Compound  Symmetry  Method  Bulk modulus K [GPa]
Al4Cu2Ir  Cmmm, No. 65  DFT (PBEsol)  147
ZrCr2Al4  I4/mmm  DFT (PBEsol)  147